formula  space group  case  functional  surface energy γ [J/m2]
AlSb  P42/mnm  (101) surface, 11.3 Å film  MACE-MPA-0 (machine-learned potential)  0.5